{"compound": "PtRhTe4", "space_group": "No. 12", "method": "r2SCAN+rVV10", "remark": "doubtful: it includes the strain energy of another functional's geometry", "formation energy from the elements [eV atom⁻¹]": -0.46}
{"compound": "In2SeS", "space_group": "No. 160", "system": "2D form, 1L nanosheet", "method": "DFT (LDA)", "remark": "doubtful: it includes the strain energy of another functional's geometry", "formation energy from the elements [eV atom⁻¹]": -0.49}